DFT results

amorphous In-Ga oxide (In:Ga = 3:1), Ga atom (neighbours O at 1.86, 1.87, 1.97 and 2.01 Å; H at 1.69 Å; nearest metal In at 3.19 Å; 1.69 Å from the defect) at an O vacancy holding one H (charge +1; as H on metal; the missing O was bonded to 3 In and 1 Ga; nearest metals Ga at 1.8 Å, In at 2.2 Å, In at 2.3 Å, In at 2.8 Å and Ga at 3.4 Å) / LAK on r²SCAN geometries (remark: such values missed their lab check; a learned potential made the glass) / C_Q(⁷¹Ga) -18.1 MHz / EFG asymmetry parameter η 0.88
amorphous In-Ga oxide (In:Ga = 1:5), Ga atom (bonded to 5 O at 1.86 to 2.09 Å), defect-free, quenched sample 4 / DFT (r2SCAN) (remark: such values missed their lab check; a learned potential made the glass) / C_Q(⁷¹Ga) -13.5 MHz / EFG asymmetry parameter η 0.74
amorphous GaZnO_x (Ga/Zn = 5/1), Ga atom (with a share of the trapped electrons; neighbours O at 1.90, 1.91 and 1.97 Å; nearest metal Zn at 2.46 Å; 2.39 Å from the defect) at interstitial H (charge -1; as a hydroxyl; nearest metals Ga at 2.4 Å, Ga at 2.5 Å, Zn at 2.8 Å, Ga at 2.9 Å and Ga at 3.0 Å) / DFT (r2SCAN) (remark: such values missed their lab check; a learned potential made the glass; metals trap two of the electrons; includes a lasting rearrangement of the glass) / C_Q(⁷¹Ga) -30.3 MHz / EFG asymmetry parameter η 0.32
amorphous In-Ga-Zn-O (In:Ga:Zn = 2:3:1), Ga atom (bonded to 4 O at 1.83 to 1.91 Å) (the higher in coupling of 2 such), undefected host, quenched structure no. 5 / HSE06 on r²SCAN geometries (remark: such values missed their lab check; a learned potential made the glass) / C_Q(⁷¹Ga) -15.0 MHz
amorphous GaZnO_x (Ga/Zn = 1/5), Ga atom (bonded to 4 O; 3.61 Å from the defect) at an O vacancy holding one H (charge +1; as H on metal; the missing O was bonded to 4 Zn; nearest metals Zn at 1.9 Å, Zn at 2.0 Å, Zn at 2.0 Å, Zn at 2.4 Å and Zn at 3.1 Å) / LAK on r²SCAN geometries (remark: such values missed their lab check; a learned potential made the glass) / C_Q(⁷¹Ga) -13.2 MHz
amorphous GaZnO_x (Ga/Zn = 2/1), Ga atom (bonded to 6 O at 1.93 to 2.17 Å), undefected host, quenched structure no. 6 / DFT (r2SCAN) (remark: such values missed their lab check; a learned potential made the glass) / C_Q(⁷¹Ga) 20.9 MHz / EFG asymmetry parameter η 0.57
amorphous In-Ga-Zn-O (In:Ga:Zn = 3:2:1), Ga atom (bonded to 5 O; 2.59 Å from the defect) at interstitial H (charge -1; as a hydroxyl; nearest metals Ga at 2.5 Å, Ga at 2.6 Å, Ga at 2.6 Å, In at 2.8 Å and In at 2.8 Å) / LAK on r²SCAN geometries (remark: such values missed their lab check; a learned potential made the glass; it may ionize in a larger cell; metals trap two of the electrons, and in HSE06 such forms are almost never as stable as charge +1; includes a lasting rearrangement of the glass) / C_Q(⁷¹Ga) 21.4 MHz
amorphous In-Ga oxide (In:Ga = 1:2), Ga atom (bonded to 4 O; 3.93 Å from the defect) at interstitial H (charge -1; as a hydroxyl; nearest metals Ga at 2.4 Å, Ga at 2.6 Å, In at 2.6 Å, Ga at 2.7 Å and In at 3.0 Å) / DFT (r2SCAN) (remark: such values missed their lab check; a learned potential made the glass; metals trap two of the electrons, and in HSE06 such forms are almost never as stable as charge +1) / C_Q(⁷¹Ga) 18.9 MHz / EFG asymmetry parameter η 0.22
amorphous In-Ga-Zn oxide (In:Ga:Zn = 1:4:1), Ga atom (bonded to 4 O; 3.05 Å from the defect) at interstitial H (charge +1; as a hydroxyl; nearest metals Ga at 2.4 Å, Ga at 2.4 Å, Ga at 2.8 Å, Zn at 3.0 Å and Ga at 3.1 Å) / LAK on r²SCAN geometries (remark: such values missed their lab check; a learned potential made the glass) / C_Q(⁷¹Ga) -11.1 MHz
glassy Ga2O3, Ga atom (bonded to 5 O; 3.27 Å from the defect) at interstitial H (charge -1; as H on metal; nearest metals Ga at 1.5 Å, Ga at 2.4 Å, Ga at 3.1 Å, Ga at 3.2 Å and Ga at 3.3 Å) / DFT (r2SCAN) (remark: such values missed their lab check; a learned potential made the glass; usually not the lowest form at this charge) / C_Q(⁷¹Ga) 7.6 MHz / EFG asymmetry parameter η 0.62
amorphous InGaO_x (In/Ga = 1/1), Ga atom (bonded to 4 O at 1.83 to 1.90 Å), undefected host, quenched structure no. 8 / HSE06 on r²SCAN geometries (remark: such values missed their lab check; a learned potential made the glass; the sign means little, as η is near 1) / C_Q(⁷¹Ga) -10.1 MHz
amorphous GaZnO_x (Ga/Zn = 1/1), Ga atom (bonded to 4 O; 3.69 Å from the defect) at interstitial H (charge -1; as H on metal; nearest metals Zn at 1.6 Å, Zn at 1.8 Å, Ga at 2.8 Å, Zn at 2.9 Å and Zn at 2.9 Å) / HSE06 on r²SCAN geometries (remark: such values missed their lab check; a learned potential made the glass; usually not the lowest form at this charge) / C_Q(⁷¹Ga) -8.8 MHz
underdense amorphous InGaZnO4 of density 5.53 g/cm³, Ga atom (bonded to 5 O; 3.79 Å from the defect) at two interstitial H from a split H2 (charge 0; as one H on metal and a hydroxyl; the metals nearest to either H are Zn at 1.6 Å, Ga at 2.4 Å, Zn at 2.5 Å, Ga at 2.6 Å and Zn at 2.7 Å) / HSE06 on r²SCAN geometries (remark: such values missed their lab check; a learned potential made the glass) / C_Q(⁷¹Ga) 22.1 MHz
amorphous In-Ga-Zn oxide (In:Ga:Zn = 1:2:1), Ga atom (bonded to 4 O; 3.48 Å from the defect) at an O vacancy (charge 0; the missing O was bonded to 1 In and 2 Ga; nearest metals Ga at 1.4 Å, Ga at 1.5 Å, In at 3.3 Å, In at 3.4 Å and Ga at 3.5 Å) / DFT (r2SCAN) (remark: such values missed their lab check; a learned potential made the glass; includes a lasting rearrangement of the glass) / C_Q(⁷¹Ga) -14.5 MHz / EFG asymmetry parameter η 0.63
amorphous In-Ga-Zn-O (In:Ga:Zn = 2:1:3), Ga atom (bonded to 4 O; 3.67 Å from the defect) at an O vacancy holding one H (charge +1; as H on metal; the missing O was bonded to 2 In and 2 Zn; nearest metals Zn at 2.0 Å, In at 2.3 Å, In at 2.3 Å, Zn at 3.0 Å and Zn at 3.1 Å) / HSE06 on r²SCAN geometries (remark: such values missed their lab check; a learned potential made the glass) / C_Q(⁷¹Ga) -9.2 MHz
amorphous In-Ga-Zn-O (In:Ga:Zn = 1:1:4), Ga atom (bonded to 4 O; 3.24 Å from the defect) at an O vacancy holding two H (charge 0; as two H on metals; the missing O was bonded to 1 In, 1 Ga and 2 Zn; nearest metals Ga at 1.8 Å, Zn at 2.1 Å, In at 2.4 Å, Zn at 2.6 Å and Ga at 3.3 Å) / DFT (r2SCAN) (remark: such values missed their lab check; a learned potential made the glass) / C_Q(⁷¹Ga) -13.4 MHz / EFG asymmetry parameter η 0.68